TaTi2SiC4 in P3m1, (11-20) surface, 4.9 Å film; AM05; work function: 3.59 eV
orthorhombic Cd4ZnS5 in Imm2; r²SCAN; mean atomic volume: 24.2 A^3/atom
rhombohedral PtNi3GeSi3 in R3, aluminum-on-germanium substitution, substituted fraction x = 1/4; HSEsol (remark: doubtful: the average over energy may be far from the value at the Fermi level itself, and can even change the other way); density of states within about 0.4 eV of the Fermi energy: 0.249 states/eV per atom
rhombohedral MgNi2IrO6 in R3, neutral argon at an interstitial site, pure-element reservoirs, 40-atom supercell; HSE (remark: doubtful: it includes the strain energy of another functional's geometry); defect formation enthalpy ΔHf: 8.56 eV